Computed values

Calculations on a MnBaF4(010) slab [Cmc21, No. 36] (film 7.5 angstroms in thickness) with LDA+U (remark: not the ground state) yield a VBM depth below vacuum of 5.31 eV. With DFT (r2SCAN), we obtain for the point defect As_S (next to 1 Mn and 2 Ni) in a sheet of NiMnS4 (1/24 substitution) a substitutional energy of 0.95 eV. With r2SCAN+SOC, we obtain for CaLaRh4In2 [P-6m2] an average DOS within approximately ±0.4 eV of the Fermi level of 0.648 states/eV per atom. Calculations on the (101) surface of Ru2Co2CuAl5 [P4/mmm] (11.6 Å film) with HISS yield a magnetization M of 0.21 Bohr magnetons per atom. Calculations on TaCs2Br6 [P-3m1, No. 164] with WC yield a calculated bandgap of 0.00 eV. Calculations on the point defect Al_Cr^× in Al2Pt2CoCrTi2 [P-4m2, No. 115] (32 atoms/cell) with PBEsol+DMFT yield a largest long-lived d-shell local moment in the paramagnetic state of 0.844 Bohr magnetons and a max. instantaneous d moment of 1.790 Bohr magnetons. With hybrid DFT (HSE06), we obtain for a neutral Pd vacancy (site 1 of 5) in MgPd14In [P4/mmm] (32-atom cell, from the pure elements) (remark: doubtful: it includes the strain energy of another functional's geometry) a formation energy E_f of 1.52 eV. Calculations on the (110) surface of Sc2Ag3Ga2 [Cmmm] (12.0 Å film) with HLE17 (remark: doubtful: the differences between the cells may be largely numerical noise or rounding) yield a work function Φ of 4.19 eV. With DFT (PBEsol), we obtain for the (100) surface of YScInN3 [P4/nmm] (5.0 Å film) an E_surf of 2.38 J/m^2. Calculations on NbCoCuIn [F-43m] with DFT (PBEsol) yield a volume of 14.4 Å^3/atom. With PET-OMat-S (machine-learned potential), we obtain for Pb substituting for In (site 2 of 2) in Ti12AgIn3 [P4/mmm] (1 in 6) a substitutional energy of 0.38 eV. With PET-OMAD-S (machine-learned potential), we obtain for the (001) surface of Sr2Ag [Pnma] (11.1 Å film) an E_surf of 0.39 J/m^2. With DFT-LDA, we obtain for In4N2AsSb [Pmm2, No. 25] an average DOS within approximately ±0.4 eV of the Fermi level of 0.261 states/eV per atom. Calculations on a WSi(001) slab [P4/nmm, No. 129] (film 11.2 angstroms in thickness) with rev-vdW-DF2 yield a work function Φ of 4.49 eV. With r2SCAN+SOC, we obtain for the point defect Ag_Cu in BiCuBa [P-6m2, No. 187] (1/8 substitution) a substitutional energy of -0.26 eV. Calculations on GaAgSO [I212121, No. 24] with optPBE-vdW (remark: doubtful: the gap is so narrow that the bands may be inverted) yield a hole effective mass mh* harmonically averaged over directions of 0.720 m₀.